formula & symmetry & case & functional & remark & γ$_{surf}$ [J/m^2] \\
\hline
NbWMo$_2$C$_2$ & P2$_1$ & (001) face, 6.1 Å thick layer & DFT (PBEsol) & - & 3.54 \\
CoNiCuAl$_3$ & P4mm & (110) face, 8.1 Å thick layer & MACE-MPA-0 (machine-learned potential) & - & 1.50 \\
MgAg$_2$Zn & Fm$\bar{3}$m & (110) face, 4.5 Å thick layer & HSE06 hybrid DFT & doubtful: it includes the strain energy of another functional's geometry & 0.83 \\
ZrIr$_4$Sn$_6$ & I$\bar{4}$2m & (001) face, 14.4 Å thick layer & SOGGA & doubtful: it includes the strain energy of another functional's geometry & 1.26 \\
Hf$_2$Zr$_3$C$_2$N$_3$ & I4/mmm & (001) face, 11.4 Å thick layer & DFT (PBEsol) & - & 1.44 \\
Hf$_3$P & Cmcm & (010) face, 15.4 Å thick layer & PET-MAD-S 1.6 (machine-learned potential) & - & 2.07 \\
BeHfSi & P6$_3$/mmc & (11$\bar{2}$0) face, 3.7 Å thick layer & DFT (PBEsol) & - & 2.43 \\
Rh$_2$AgGa$_2$ & P4/mbm & (100) face, 3.5 Å thick layer & PET-MAD-S 1.6 (machine-learned potential) & - & 1.73 \\
scheelite-type CaMoO$_4$ & - & (001) face, 5.7 Å thick layer & r2SCAN+rVV10 & doubtful: it includes the strain energy of another functional's geometry & 0.69 \\
TiTa$_4$W$_5$ & P4/mmm & (110) face, 4.5 Å thick layer & EAM (force field) & - & 2.08 \\
Mo$_2$SiGe$_3$ & Cm & (010) face, 4.9 Å thick layer & MACE-MPA-0 (machine-learned potential) & - & 1.84 \\
BaAuBiSe3 & P21/m & (100) surface, 8.4 Å film & PET-MAD-S 1.6 (machine-learned potential) & - & 0.39 \\
BaPtZn$_3$ & Cmc2$_1$ & (010) face, 6.0 Å thick layer & r2SCAN+SOC & doubtful: it includes the strain energy of another functional's geometry & 0.62 \\
MgSiO$_3$ post-perovskite & - & (110) face, 5.2 Å thick layer & r2SCAN+rVV10 & - & 1.34 \\
ZrNbGa & P4/nmm & (100) face, 9.6 Å thick layer & r2SCAN+D3(BJ)-ATM & - & 2.43 \\
Ta$_5$Mo & Cmmm & (010) face, 13.8 Å thick layer & DFT (PBEsol) & - & 2.71 \\
MgPbF$_6$ & R$\bar{3}$ & (11$\bar{2}$0) face, 5.3 Å thick layer & HSE06 hybrid DFT & - & 0.64 \\
Zn2NBr & Pna21 & (100) surface, 9.3 Å film & HISS+SOC & doubtful: it includes the strain energy of another functional's geometry & 0.71 \\
GeTe & P4/m & (100) surface, 11.1 Å film & AM05 & - & 0.10 \\
MgVN2 & R-3m & (11-20) surface, 8.7 Å film & SevenNet-0 (machine-learned potential) & - & 1.18 \\
Mn$_3$Pt & Pm$\bar{3}$m & (111) face, 4.1 Å thick layer & CHGNet 0.3.0 (machine-learned potential) & - & 1.07 \\
AlB$_3$P$_2$As$_2$ & P3m1 & (11$\bar{2}$0) face, 8.4 Å thick layer & MACE-MPA-0 (machine-learned potential) & - & 0.60 \\
double perovskite LiLa$_2$ReO$_6$ & - & (010) face, 11.3 Å thick layer & HSE06 hybrid DFT & - & 1.05 \\
Pt$_7$Ga$_2$Sn & I4/mmm & (100) face, 6.1 Å thick layer & mBEEF & doubtful: it includes the strain energy of another functional's geometry & 1.62 \\